Crystal	System	Functional	Remark	Result
bcc W(110)/fcc Cu(111) interface with 7 Cl atoms/nm²	listed from the bottom up, matched at 14:18 surface cells, strained by up to 1.3%, each crystal's close-packed rows turned from the last one's by 6°	r²SCAN	an idealized interface	mean Bader charge of the interlayer's Cl atoms -0.59 e; closest Cl-Cu approach 2.23 Å; closest Cl-W approach 2.37 Å
the CsCl-type RuAl(110) / 3.2 Cl atoms per nm² / CsCl-type RuAl(110) junction	listed from the bottom up, close-packed rows parallel	r²SCAN	an idealized interface	mean Bader charge of the interlayer's Cl atoms -0.71 e; closest Cl-Al approach 2.28 Å; closest Cl-Ru approach 2.27 Å
bcc Mo(110) / 7.1 Cl atoms per nm² / bcc W(110) junction	listed from the bottom up, strained by up to 0.3%, close-packed rows parallel	r²SCAN	an idealized interface; a lower structure may exist	mean Bader charge of the interlayer's Cl atoms -0.74 e; closest Cl-Mo approach 2.37 Å
bcc W(110)/Cl (7 atoms/nm²)/bcc W(110) interface	listed from the bottom up, close-packed rows parallel	r²SCAN	an idealized interface; a lower structure may exist	mean Bader charge of the interlayer's Cl atoms -0.75 e; closest Cl-W approach 2.42 Å